Calculated properties

Crystal & Symmetry & System & Theory & Remark & Result \\
\hline
Ru & P6$_{3}$/mmc, no. 194 & brittle cleavage along a (0001) sheet of Cu solutes occupying Ru lattice sites, 5.26 Cu per nm² or 1 per 3 primitive cells of the plane, neutral cell, cut between atomic planes 2.13 Å apart & r²SCAN & this method missed its lab check & change in the relaxed work of separation per Cu atom (its segregation energy from the crystal to the new surface, negative if it embrittles) -0.86 eV; relative change in the relaxed work of separation (from the pure crystal's) -12.7 % \\
TiN & Fm-3m & cleavage through a sheet of Cu on Ti sites in the (100) plane, 2.79 Cu per nm² or 1 per 4 primitive cells of the plane, neutral cell, cut between atomic planes 2.12 Å apart, with Ti and N outermost on both sides & PBEsol on rescaled r2SCAN geometries & not checked against measurements & change in the relaxed work of separation per Cu atom (its segregation energy from the crystal to the new surface, negative if it embrittles) -0.49 eV; relative change in the relaxed work of separation (from the pure crystal's) -7.5 %; relaxed work of separation (both faces together) 2.76 J/m² \\
Ir & Fm$\bar{3}$m, no. 225 & brittle cleavage along a (111) sheet of Cu solutes occupying Ir lattice sites, 3.91 Cu per nm² or 1 per 4 primitive cells of the plane, neutral cell, cut between atomic planes 2.22 Å apart & PBEsol on rescaled r2SCAN geometries & the same calculation in r2SCAN missed its lab check & change in the relaxed work of separation per Cu atom (its segregation energy from the crystal to the new surface, negative if it embrittles) -0.24 eV; relative change in the relaxed work of separation (from the pure crystal's) -2.8 % \\